First-principles data

At the PBE level, La7Pt9Bi2 [No. 65] shows a formation energy of -1.06 eV/atom.